Calculated properties

With TASK, we obtain for bismuth substituting for selenium (Bi_Se) in a sheet of SnSe₂ (1 in 24) (remark: doubtful) an E_vac − EF of 5.75 eV.
Calculations on the (100) surface plane of SrAg₂GeSi [I4mm, no. 107] (6.6 Å film) with HISS yield an E_vac − EF of 3.90 eV.